Computed values

According to r2SCAN+rVV10, BiTlCs2F6 (R-3) has a magnetic moment per atom of 0.0 μB/atom.

At the optB86b-vdW level, Hg3GeF6 (R-3) shows a magnetic moment per atom of 0.0 μB/atom.